formula & space group & system & functional & E_surf with the bulk solid and H₂ molecules as reference states [J m-2] \\
\hline
diamond-cubic Ge & Fd-3m & (111) surface, 16.6 Å film, hydrogen-capped & PBE & 0.277 \\